First-principles data

## shorted metal-ferroelectric-metal structure of Pca2_1 ZrO2(001) with W(110) as top and bottom electrodes, 8 cation planes thick, bcc W strained to fit the film, abrupt single-domain model, polarization counted from cubic fluorite, with 1/2 H added for each outermost cation at its top interface, polarized toward the top interface, at the interface that the polarization points away from
r²SCAN+rVV10 results
remark: not checked against measurements
areal density of contacts from the film's O to the electrode's W: 17.5 per nm²
shortest length of contacts from the film's O to the electrode's W: 2.04 Å
mean length of contacts from the film's O to the electrode's W: 2.15 Å
areal density of contacts from the film's Zr to the electrode's W: 28.8 per nm²
shortest length of contacts from the film's Zr to the electrode's W: 2.98 Å
mean length of contacts from the film's Zr to the electrode's W: 3.45 Å